| formula | symmetry | measured | functional | result |
|---|---|---|---|---|
| Ti6C3O2 | C2/m | - | phonons alone in r2SCAN, at 300 K | mean free path of electrons at 300 K in r2SCAN, with any correction for spin-orbit coupling 8.1 nm; phonon-limited resistivity at 300 K 29.14 μΩ cm |
| Hf2CoIn | C2/m | - | the Boltzmann equation for a metal (on r2SCAN's electron-phonon coupling, with PBEsol's spin-orbit correction) | mean free path of electrons at 300 K in r2SCAN, with any correction for spin-orbit coupling 2.2 nm; phonon-limited resistivity at 300 K in r2SCAN, with any correction for spin-orbit coupling 79.50 μΩ cm; resistivity at 300 K of a square wire 8 nm wide in r2SCAN, with any correction for spin-orbit coupling 46.5 μΩ cm; Drude lifetime of the electrons at 300 K in r2SCAN, with any correction for spin-orbit coupling 5.2 fs; ratio of the highest to the lowest resistivity by direction 5.71; phonon-limited resistivity at 300 K along the best direction 41.55 μΩ cm |
| ScZrOs2 | Fm-3m | - | the Boltzmann equation for a metal (on r2SCAN's electron-phonon coupling, with PBEsol's spin-orbit correction) | mean free path of electrons at 300 K in r2SCAN, with any correction for spin-orbit coupling 16.1 nm; phonon-limited resistivity at 300 K 8.17 μΩ cm; resistivity at 300 K of a square wire 8 nm wide in r2SCAN, with any correction for spin-orbit coupling 20.5 μΩ cm; Drude lifetime of the electrons at 300 K in r2SCAN, with any correction for spin-orbit coupling 18.1 fs; ratio of the highest to the lowest resistivity by direction in r2SCAN, with any correction for spin-orbit coupling 1.00; phonon-limited resistivity at 300 K along the best direction in r2SCAN, with any correction for spin-orbit coupling 8.17 μΩ cm |
| Sc4Bi3Se | Cmmm | - | the Boltzmann equation for a metal (on r2SCAN's electron-phonon coupling, with PBEsol's spin-orbit correction) | mean free path of electrons at 300 K in r2SCAN, with any correction for spin-orbit coupling 7.4 nm; phonon-limited resistivity at 300 K in r2SCAN, with any correction for spin-orbit coupling 35.66 μΩ cm; resistivity at 300 K of a square wire 8 nm wide in r2SCAN, with any correction for spin-orbit coupling 51.2 μΩ cm; Drude lifetime of the electrons at 300 K in r2SCAN, with any correction for spin-orbit coupling 13.6 fs; ratio of the highest to the lowest resistivity by direction in r2SCAN, with any correction for spin-orbit coupling 1.15; phonon-limited resistivity at 300 K along the best direction in r2SCAN, with any correction for spin-orbit coupling 33.33 μΩ cm |
| C15 CaPt2 | - | - | the Boltzmann equation for a metal (on r2SCAN's electron-phonon coupling, with PBEsol's spin-orbit correction) | mean free path of electrons at 300 K in r2SCAN, with any correction for spin-orbit coupling 5.0 nm; phonon-limited resistivity at 300 K in r2SCAN, with any correction for spin-orbit coupling 30.88 μΩ cm; resistivity at 300 K of a square wire 8 nm wide in r2SCAN, with any correction for spin-orbit coupling 49.9 μΩ cm; Drude lifetime of the electrons at 300 K in r2SCAN, with any correction for spin-orbit coupling 8.7 fs; ratio of the highest to the lowest resistivity by direction 1.00; phonon-limited resistivity at 300 K along the best direction 30.88 μΩ cm |
| B20 PtGa | - | - | the Boltzmann equation for a metal (on r2SCAN's electron-phonon coupling, with PBEsol's spin-orbit correction) | mean free path of electrons at 300 K in r2SCAN, with any correction for spin-orbit coupling 9.5 nm; phonon-limited resistivity at 300 K in r2SCAN, with any correction for spin-orbit coupling 34.64 μΩ cm; resistivity at 300 K of a square wire 8 nm wide in r2SCAN, with any correction for spin-orbit coupling 71.7 μΩ cm; Drude lifetime of the electrons at 300 K 16.5 fs; ratio of the highest to the lowest resistivity by direction in r2SCAN, with any correction for spin-orbit coupling 1.00; phonon-limited resistivity at 300 K along the best direction in r2SCAN, with any correction for spin-orbit coupling 34.64 μΩ cm |
| Sc3Zr2N4 | R-3m | - | phonons alone in r2SCAN, at 300 K | mean free path of electrons at 300 K in r2SCAN, with any correction for spin-orbit coupling 5.8 nm; phonon-limited resistivity at 300 K 33.52 μΩ cm |
| BiIn4Te3 | I4/mmm | - | the Boltzmann equation for a metal (on r2SCAN's electron-phonon coupling, with PBEsol's spin-orbit correction) | mean free path of electrons at 300 K in r2SCAN, with any correction for spin-orbit coupling 6.5 nm; phonon-limited resistivity at 300 K in r2SCAN, with any correction for spin-orbit coupling 24.67 μΩ cm; resistivity at 300 K of a square wire 8 nm wide in r2SCAN, with any correction for spin-orbit coupling 34.6 μΩ cm; Drude lifetime of the electrons at 300 K in r2SCAN, with any correction for spin-orbit coupling 6.3 fs; ratio of the highest to the lowest resistivity by direction in r2SCAN, with any correction for spin-orbit coupling 1.19; phonon-limited resistivity at 300 K along the best direction in r2SCAN, with any correction for spin-orbit coupling 23.35 μΩ cm |
| Fe2Si3 | P-3m1 | - | phonons alone in r2SCAN, at 300 K | mean free path of electrons at 300 K in r2SCAN, with any correction for spin-orbit coupling 5.4 nm; phonon-limited resistivity at 300 K in r2SCAN, with any correction for spin-orbit coupling 18.99 μΩ cm |
| BaNiGe | Pnma | - | phonons alone in r2SCAN, at 300 K | mean free path of electrons at 300 K in r2SCAN, with any correction for spin-orbit coupling 3.7 nm; phonon-limited resistivity at 300 K 128.08 μΩ cm |
| Sc3Rh4Zn | R-3m | - | phonons alone in r2SCAN, at 300 K | mean free path of electrons at 300 K in r2SCAN, with any correction for spin-orbit coupling 26.9 nm; phonon-limited resistivity at 300 K 6.70 μΩ cm |
| Sc4GeTe3 | Cmmm | - | the Boltzmann equation for a metal (on r2SCAN's electron-phonon coupling, with PBEsol's spin-orbit correction) | mean free path of electrons at 300 K in r2SCAN, with any correction for spin-orbit coupling 6.4 nm; phonon-limited resistivity at 300 K in r2SCAN, with any correction for spin-orbit coupling 35.12 μΩ cm; resistivity at 300 K of a square wire 8 nm wide in r2SCAN, with any correction for spin-orbit coupling 52.7 μΩ cm; Drude lifetime of the electrons at 300 K in r2SCAN, with any correction for spin-orbit coupling 13.6 fs; ratio of the highest to the lowest resistivity by direction 1.24; phonon-limited resistivity at 300 K along the best direction 31.09 μΩ cm |
| LaZnAl | C2/m | - | phonons alone in r2SCAN, at 300 K | mean free path of electrons at 300 K in r2SCAN, with any correction for spin-orbit coupling 7.8 nm; phonon-limited resistivity at 300 K in r2SCAN, with any correction for spin-orbit coupling 59.34 μΩ cm |
| Y3Sb2Te | I4/mmm | - | the Boltzmann equation for a metal (on r2SCAN's electron-phonon coupling, with PBEsol's spin-orbit correction) | mean free path of electrons at 300 K in r2SCAN, with any correction for spin-orbit coupling 12.2 nm; phonon-limited resistivity at 300 K in r2SCAN, with any correction for spin-orbit coupling 21.71 μΩ cm; resistivity at 300 K of a square wire 8 nm wide in r2SCAN, with any correction for spin-orbit coupling 41.4 μΩ cm; Drude lifetime of the electrons at 300 K in r2SCAN, with any correction for spin-orbit coupling 15.2 fs; ratio of the highest to the lowest resistivity by direction in r2SCAN, with any correction for spin-orbit coupling 1.00; phonon-limited resistivity at 300 K along the best direction in r2SCAN, with any correction for spin-orbit coupling 21.71 μΩ cm |
| LaCdAl | C2/m | - | phonons alone in r2SCAN, at 300 K | mean free path of electrons at 300 K in r2SCAN, with any correction for spin-orbit coupling 6.3 nm; phonon-limited resistivity at 300 K in r2SCAN, with any correction for spin-orbit coupling 59.14 μΩ cm |
| Nb5Si3 | I4/mcm | resistivity 40 μΩ cm | phonons alone in r2SCAN, at 300 K | mean free path of electrons at 300 K in r2SCAN, with any correction for spin-orbit coupling 7.4 nm; phonon-limited resistivity at 300 K 25.41 μΩ cm |
| HfReSi | P-62m | - | the Boltzmann equation for a metal (on r2SCAN's electron-phonon coupling, with PBEsol's spin-orbit correction) | mean free path of electrons at 300 K in r2SCAN, with any correction for spin-orbit coupling 6.2 nm; phonon-limited resistivity at 300 K in r2SCAN, with any correction for spin-orbit coupling 56.81 μΩ cm; resistivity at 300 K of a square wire 8 nm wide in r2SCAN, with any correction for spin-orbit coupling 40.7 μΩ cm; Drude lifetime of the electrons at 300 K in r2SCAN, with any correction for spin-orbit coupling 16.9 fs; ratio of the highest to the lowest resistivity by direction 3.94; phonon-limited resistivity at 300 K along the best direction 28.56 μΩ cm |
| TiV4W | F-43m | - | the Boltzmann equation for a metal (on r2SCAN's electron-phonon coupling, with PBEsol's spin-orbit correction) | mean free path of electrons at 300 K in r2SCAN, with any correction for spin-orbit coupling 1.5 nm; phonon-limited resistivity at 300 K in r2SCAN, with any correction for spin-orbit coupling 133.21 μΩ cm; resistivity at 300 K of a square wire 8 nm wide in r2SCAN, with any correction for spin-orbit coupling 153.5 μΩ cm; Drude lifetime of the electrons at 300 K 4.11 fs; ratio of the highest to the lowest resistivity by direction in r2SCAN, with any correction for spin-orbit coupling 1.00; phonon-limited resistivity at 300 K along the best direction in r2SCAN, with any correction for spin-orbit coupling 133.21 μΩ cm |
| mitrofanovite Pt3Te4 | R-3m | - | the Boltzmann equation for a metal (on r2SCAN's electron-phonon coupling, with PBEsol's spin-orbit correction) | mean free path of electrons at 300 K in r2SCAN, with any correction for spin-orbit coupling 10.1 nm; phonon-limited resistivity at 300 K in r2SCAN, with any correction for spin-orbit coupling 23.39 μΩ cm; resistivity at 300 K of a square wire 8 nm wide in r2SCAN, with any correction for spin-orbit coupling 35.6 μΩ cm; Drude lifetime of the electrons at 300 K 14.8 fs; ratio of the highest to the lowest resistivity by direction in r2SCAN, with any correction for spin-orbit coupling 3.73; phonon-limited resistivity at 300 K along the best direction in r2SCAN, with any correction for spin-orbit coupling 17.68 μΩ cm |
| Na2Sr3Pd | Cmmm | - | phonons alone in r2SCAN, at 300 K | mean free path of electrons at 300 K in r2SCAN, with any correction for spin-orbit coupling 18.0 nm; phonon-limited resistivity at 300 K in r2SCAN, with any correction for spin-orbit coupling 15.75 μΩ cm |
| CaPtAl | Pnma | - | the Boltzmann equation for a metal (on r2SCAN's electron-phonon coupling, with PBEsol's spin-orbit correction) | mean free path of electrons at 300 K in r2SCAN, with any correction for spin-orbit coupling 6.5 nm; phonon-limited resistivity at 300 K in r2SCAN, with any correction for spin-orbit coupling 32.30 μΩ cm; resistivity at 300 K of a square wire 8 nm wide in r2SCAN, with any correction for spin-orbit coupling 26.2 μΩ cm; Drude lifetime of the electrons at 300 K 12.2 fs; ratio of the highest to the lowest resistivity by direction in r2SCAN, with any correction for spin-orbit coupling 3.95; phonon-limited resistivity at 300 K along the best direction in r2SCAN, with any correction for spin-orbit coupling 18.00 μΩ cm |
| TiNbC2 | R-3m | - | phonons alone in r2SCAN, at 300 K | mean free path of electrons at 300 K in r2SCAN, with any correction for spin-orbit coupling 5.6 nm; phonon-limited resistivity at 300 K in r2SCAN, with any correction for spin-orbit coupling 18.84 μΩ cm |
| PdAsTe | P2_13 | - | the Boltzmann equation for a metal (on r2SCAN's electron-phonon coupling, with PBEsol's spin-orbit correction) | mean free path of electrons at 300 K in r2SCAN, with any correction for spin-orbit coupling 6.3 nm; phonon-limited resistivity at 300 K in r2SCAN, with any correction for spin-orbit coupling 30.08 μΩ cm; resistivity at 300 K of a square wire 8 nm wide in r2SCAN, with any correction for spin-orbit coupling 55.5 μΩ cm; Drude lifetime of the electrons at 300 K in r2SCAN, with any correction for spin-orbit coupling 10.1 fs; ratio of the highest to the lowest resistivity by direction 1.00; phonon-limited resistivity at 300 K along the best direction 30.08 μΩ cm |
| Os2Al3 | I4/mmm | - | the Boltzmann equation for a metal (on r2SCAN's electron-phonon coupling, with PBEsol's spin-orbit correction) | mean free path of electrons at 300 K in r2SCAN, with any correction for spin-orbit coupling 8.1 nm; phonon-limited resistivity at 300 K in r2SCAN, with any correction for spin-orbit coupling 22.05 μΩ cm; resistivity at 300 K of a square wire 8 nm wide in r2SCAN, with any correction for spin-orbit coupling 29.7 μΩ cm; Drude lifetime of the electrons at 300 K in r2SCAN, with any correction for spin-orbit coupling 15.4 fs; ratio of the highest to the lowest resistivity by direction in r2SCAN, with any correction for spin-orbit coupling 3.91; phonon-limited resistivity at 300 K along the best direction in r2SCAN, with any correction for spin-orbit coupling 16.58 μΩ cm |
| LuGe2 | Cmcm | - | the Boltzmann equation for a metal (on r2SCAN's electron-phonon coupling, with PBEsol's spin-orbit correction) | mean free path of electrons at 300 K in r2SCAN, with any correction for spin-orbit coupling 5.6 nm; phonon-limited resistivity at 300 K 24.06 μΩ cm; resistivity at 300 K of a square wire 8 nm wide in r2SCAN, with any correction for spin-orbit coupling 27.1 μΩ cm; Drude lifetime of the electrons at 300 K in r2SCAN, with any correction for spin-orbit coupling 6.2 fs; ratio of the highest to the lowest resistivity by direction in r2SCAN, with any correction for spin-orbit coupling 2.82; phonon-limited resistivity at 300 K along the best direction in r2SCAN, with any correction for spin-orbit coupling 16.84 μΩ cm |
| Sc3GeN2 | P6_3/mmc | - | phonons alone in r2SCAN, at 300 K | mean free path of electrons at 300 K in r2SCAN, with any correction for spin-orbit coupling 9.4 nm; phonon-limited resistivity at 300 K 33.10 μΩ cm |
| ScCdIn2 | P4/mmm | - | phonons alone in r2SCAN, at 300 K | mean free path of electrons at 300 K in r2SCAN, with any correction for spin-orbit coupling 17.0 nm; phonon-limited resistivity at 300 K 9.82 μΩ cm |
| Sc3Mg13 | Amm2 | - | phonons alone in r2SCAN, at 300 K | mean free path of electrons at 300 K in r2SCAN, with any correction for spin-orbit coupling 7.3 nm; phonon-limited resistivity at 300 K in r2SCAN, with any correction for spin-orbit coupling 32.69 μΩ cm |
| Y4HfN5 | I4 | - | the Boltzmann equation for a metal (on r2SCAN's electron-phonon coupling, with PBEsol's spin-orbit correction) | mean free path of electrons at 300 K in r2SCAN, with any correction for spin-orbit coupling 11.1 nm; phonon-limited resistivity at 300 K 22.88 μΩ cm; resistivity at 300 K of a square wire 8 nm wide in r2SCAN, with any correction for spin-orbit coupling 41.3 μΩ cm; Drude lifetime of the electrons at 300 K in r2SCAN, with any correction for spin-orbit coupling 13.1 fs; ratio of the highest to the lowest resistivity by direction in r2SCAN, with any correction for spin-orbit coupling 1.18; phonon-limited resistivity at 300 K along the best direction in r2SCAN, with any correction for spin-orbit coupling 20.57 μΩ cm |
| Hf2Mo2C3 | C2/m | - | the Boltzmann equation for a metal (on r2SCAN's electron-phonon coupling, with PBEsol's spin-orbit correction) | mean free path of electrons at 300 K in r2SCAN, with any correction for spin-orbit coupling 5.9 nm; phonon-limited resistivity at 300 K 28.46 μΩ cm; resistivity at 300 K of a square wire 8 nm wide in r2SCAN, with any correction for spin-orbit coupling 45.4 μΩ cm; Drude lifetime of the electrons at 300 K in r2SCAN, with any correction for spin-orbit coupling 10.1 fs; ratio of the highest to the lowest resistivity by direction in r2SCAN, with any correction for spin-orbit coupling 2.20; phonon-limited resistivity at 300 K along the best direction in r2SCAN, with any correction for spin-orbit coupling 20.96 μΩ cm |
| Zr3PbO | Cmcm | - | the Boltzmann equation for a metal (on r2SCAN's electron-phonon coupling, with PBEsol's spin-orbit correction) | mean free path of electrons at 300 K in r2SCAN, with any correction for spin-orbit coupling 1.4 nm; phonon-limited resistivity at 300 K 149.54 μΩ cm; resistivity at 300 K of a square wire 8 nm wide in r2SCAN, with any correction for spin-orbit coupling 128.8 μΩ cm; Drude lifetime of the electrons at 300 K in r2SCAN, with any correction for spin-orbit coupling 3.9 fs; ratio of the highest to the lowest resistivity by direction in r2SCAN, with any correction for spin-orbit coupling 2.24; phonon-limited resistivity at 300 K along the best direction in r2SCAN, with any correction for spin-orbit coupling 116.65 μΩ cm |
| Hf2CAs | P6_3/mmc | - | the Boltzmann equation for a metal (on r2SCAN's electron-phonon coupling, with PBEsol's spin-orbit correction) | mean free path of electrons at 300 K in r2SCAN, with any correction for spin-orbit coupling 4.2 nm; phonon-limited resistivity at 300 K 34.43 μΩ cm; resistivity at 300 K of a square wire 8 nm wide in r2SCAN, with any correction for spin-orbit coupling 35.3 μΩ cm; Drude lifetime of the electrons at 300 K in r2SCAN, with any correction for spin-orbit coupling 7.4 fs; ratio of the highest to the lowest resistivity by direction in r2SCAN, with any correction for spin-orbit coupling 3.96; phonon-limited resistivity at 300 K along the best direction in r2SCAN, with any correction for spin-orbit coupling 25.85 μΩ cm |